compound, symmetry, case, theory, remark, result
Co, P6_3/mmc, "bound vacancy–helium pair, ferromagnetic state, He–Co coordination number 12", RPBE, "rough, from a coarse k-mesh", relaxation volume ΔV_rel 1.4 Å3
hafnium oxide HfO2, Pca2_1, "substitutional La impurity at the Hf site adjacent to a substitutional La impurity at the Hf site, spin-1/2 center with charge -1 and roughly C1 symmetry", PBEsol on HSE06 geometries, this charge is never the stable one; the defect's images may have set the spin's place; the electron may be partly the host's own, net spin magnetization summed over all Hf sites -0.03 electrons; net spin magnetization summed over all La sites 0.01 electrons; net spin magnetization summed over all O sites 1.01 electrons
β-phase Ga2O3 (010) facet with a hydroxyl layer of 5.8 terminally bound and 5.8 bridge-bonded OH per nm², -, "surface Ga atom (bonded to 4 O, and to F of the adsorbate; 1.9 Å below the adsorbate-free surface's top heavy atom) beside reacted HF (split into F (on Ga) and H2O (with OH from the slab, with no bond to the surface)), surface concentration Γ = 0.73 nm⁻²", HSE06 ΔSCF on r2SCAN+rVV10 geometries, "its lab check passed, but had no case like this; its calibration, in a metal, may not carry over; other products may be lower", "Ga 2p3/2 binding energy (referenced to the vacuum level of the adsorbate-free surface, calibrated to one measured line) 1123.03 eV"
ordered Mg0.25Zn0.75Se, P-43m, "substitutional In impurity at the Zn site, alloy with an ordered atomic arrangement", r²SCAN, -, no. of unpaired e⁻ (charge +1) 0.0; no. of unpaired e⁻ (charge 0) 1
outward N diffusion at ScSi(010) (Sc-terminated), -, "c < a < b axes, N loading 1.7 atoms/nm², from the preferred subsurface site (depth 0–2.15 Å) out to the preferred surface site", r2SCAN+rVV10 + harmonic transition-state theory on rescaled rev-vdW-DF2 geometries and vibrations, not checked against measurements, log₁₀[k(200 °C)/s⁻¹] -1.0; log₁₀[k(300 °C)/s⁻¹] 1.5; log₁₀[k(400 °C)/s⁻¹] 3.2
amorphous In-Zn-O with In:Zn = 1:1, -, "O atom (of a hydroxyl; neighbours Zn at 2.06 Å (which has 5 O), Zn at 2.14 Å (6 O), In at 2.18 Å (6 O); H at 0.972 Å; 0.97 Å from the defect) at interstitial H (charge +1; as a hydroxyl; nearest metals Zn at 2.5 Å, Zn at 2.5 Å, Zn at 2.5 Å, In at 2.7 Å and In at 2.8 Å), spectrum broadened by 1 eV, photon energies calibrated using the experimental ZnO peak", r2SCAN with a full core hole, not checked against measurements; a learned potential made the glass; includes a lasting rearrangement of the glass, O K-edge absorption cross section at the 1st of 2 peaks 1.32 Mb; O K-edge XAS peak cross-section (peak 2 of 2) 0.85 Mb
the reaction CH3CH2I* → CH2CH2I* + H* on Rh(111) precovered with 1.3 hfac per nm², -, "1.57 nm² cell, hfac: hexafluoroacetylacetonate", rev-vdW-DF2, this method missed its lab check on clean surfaces' barriers; the clean surface's cell may differ in width; further bonds break past the saddle, "transition-state energy relative to that on the clean surface, both referenced to the gas phase 0.31 eV"
amorphous In-Ga-Zn-O (In:Ga:Zn = 2:1:2), -, "Ga atom (bonded to 5 O; 3.56 Å from the defect) at an O vacancy holding two H (charge 0; as two H on metals; the missing O was bonded to 2 In and 1 Zn; nearest metals Zn at 2.0 Å, In at 2.1 Å, Zn at 2.9 Å, In at 3.1 Å and Zn at 3.4 Å)", r²SCAN, not checked against measurements; a learned potential made the glass; includes a lasting rearrangement of the glass; with the core hole its sign may differ, "Ga 1s XPS binding energy shift (initial-state approximation) referenced to the mean of all Ga sites in the defect-free film -0.08 eV; ΔEB(Ga 1s, initial state) with respect to the same site in the defect-free cell 0.07 eV"
dissociation of adsorbed RuF5 into adsorbed RuF4 and F on F-precovered Ru(0001) (11.8 F atoms per nm²), -, slab area 1.02 × 10⁻¹⁴ cm² per cell, harmonic transition-state theory on rev-vdW-DF2, "this method missed its lab check on clean surfaces' barriers; an adsorbed state may be short-lived; the barrier may be too high, as the path starts above the reactants' lowest state; may be too fast, as any rise to the separated fragments isn't counted", log10 of the rate constant of the forward reaction in s⁻¹ at 200 °C 4.1; log10 of the rate constant of the forward reaction in s⁻¹ at 300 °C 5.9; log10 of the rate constant of the forward reaction in s⁻¹ at 400 °C 7.1
α-cristobalite SiO2(101) slab bearing 4.9 single silanols (≡Si-OH) per square nanometer of surface, -, "band of the Hf-O stretch of OH bonded to Hf (mixed with the bend of OH bonded to Hf; the lower in wavenumber of 2 such; 2 modes per cell) at the reacting site before the step Hf-O-H* + ZrCl4 → Hf-O-ZrCl3* + HCl (earlier: HfCl4 binds at O-H and loses Cl as HCl, then H2O replaces the grafted group's Cl with OH, releasing HCl (three times)), computational cell 1.6 nm² in area", r2SCAN+rVV10, such values missed their lab check in r2SCAN+rVV10, intensity-weighted harmonic frequency ΣI_iω_i/ΣI_i 546 cm⁻¹; harmonic wavenumber ν̃ of the deuterated analogue (D instead of H) 497 cm⁻¹
amorphous In-Ga-Zn-O (In:Ga:Zn = 2:3:1), -, "O atom (neighbours Ga at 1.94 Å (which has 5 O), In at 2.12 Å (6 O), Ga at 2.14 Å (5 O), In at 2.25 Å (5 O); 3.74 Å from the defect) at an O vacancy holding one H (charge +1; as H on metal; the missing O was bonded to 1 In and 2 Ga; nearest metals Ga at 1.8 Å, In at 2.2 Å, Ga at 2.5 Å, Ga at 3.4 Å and Ga at 3.8 Å)", LAK ΔSCF on r2SCAN geometries, "not checked against measurements; a learned potential made the glass; without the cell's charged background, about 0.2 eV higher per unit of positive charge", "O 1s chemical shift in binding energy, referenced to the average of all O sites in the defect-free film -0.31 eV"
OsAl intermetallic, Pm-3m, "vacancy-assisted La migration, starting from La_Os + V_Os, lowest-energy pair with La moved to the Al site", r²SCAN, -, "Q_Bader(La), lowest-energy state 0.85 e; magnetic moment of La in the lowest-energy state 0 Bohr magnetons; relaxation volume in the lowest-energy state 14.3 Å3; closest La-Os contact in the lowest-energy structure 2.60 angstrom; closest La-Al contact in the lowest-energy structure 2.87 angstrom"